β-Ga2O3:I (C2/m) with [I] = 3.2×10²¹ cm⁻³ (5.56% of the O sites), neutral dopants repeated periodically, site with 3 Ga neighbors of which 1 tetrahedral, r2SCAN lattice constants of the undoped host, SOC neglected; DFT (r2SCAN) (remark: not checked against measurements; the valence band edge is ill-defined); calculated mean energy of the third-lowest impurity band in the gap (above the valence band edge) 0.99 eV; calculated bottom of the third-lowest impurity band in the gap (above the valence band edge) 0.83 eV; calculated top of the third-lowest impurity band in the gap (above the valence band edge) 1.16 eV; filling of the third-lowest impurity band in the gap 100 %; share on I of the third-lowest impurity band in the gap 44 %; share on I's neighbors of the third-lowest impurity band in the gap 4 %